Computed values

We ran DFT (r2SCAN) on a neutral Sc interstitial in Sc3InO2 (space group Pmmn) (24-atom cell, from the pure elements) and found that its formation energy is 3.9 eV.

We ran DFT (r2SCAN) on a neutral Pt self-interstitial in Sr₂PtH₄ (space group I4/mmm, no. 139) (35-atom cell, from the pure elements) and found that its formation energy is -0.3 eV.

When a neutral S antisite on the As site in KAsS₃ (space group P2₁, no. 4) (30-atom cell, from the pure elements) is calculated with BLYP+D3(BJ) (remark: doubtful: it includes the strain energy of another functional's geometry), the formation energy is 0.7 eV.

We ran DFT-PBEsol on the neutral Tl vacancy (site 2 of 3) in Pd₁₃Tl₉ (space group P3̄m1, no. 164) (44-atom cell, Tl-rich) (remark: doubtful) and found that its formation energy is 1.9 eV.

When the neutral As vacancy in Rb₂AsP₂ (space group Fmmm, no. 69) (30-atom cell, from the pure elements) is calculated with DFT-PBEsol, the formation energy is 1.6 eV.

We ran vdW-DF2 on a neutral Cd self-interstitial in CdHgZn₆Se₈ (space group P4̄2m, no. 111) (32-atom cell, from the pure elements) (remark: doubtful: it includes the strain energy of another functional's geometry) and found that its formation energy is 3.0 eV.

When the neutral Y vacancy (site 2 of 2) in Y₃Cu₄Si₂ (space group C2/m, no. 12) (27-atom cell, from the pure elements) is calculated with DFT (LDA) (remark: doubtful: it includes the strain energy of another functional's geometry), the formation energy is 4.6 eV.

We ran hybrid DFT (HSE06) on a neutral Se vacancy in Hf4AlC2Se (space group P-6m2) (32-atom cell, from the pure elements) (remark: doubtful: it includes the strain energy of another functional's geometry) and found that its formation energy is 3.7 eV.